Calculated properties

According to LDA, Si on the Bi site in a sheet of SrBiSe₂F (1 of 4 replaced) (remark: doubtful) has a WF of 4.63 eV.
At the r²SCAN level, neutral interstitial N in Sr₃GaO (Pm-3m, cubic) (periodic cell with 40 atoms) shows a density of states N(E) averaged over approximately EF ± 0.4 eV of 0.605 states/eV per atom.